First-principles data

Y2Sc2Al3N7 (R-3m, no. 166), O_N (next to 6 Al), with 4.76% oxygen / PBE / lattice constant a 3.159 Å / lattice constant c 54.10 Å / mean distance from the doped site to its 6 nearest neighbours 2.291 Å / change in volume per atom 0.221 %
LuScSi2O7 (C2) / SevenNet-l3i5 (machine-learned potential) / volume 12 Å³ per atom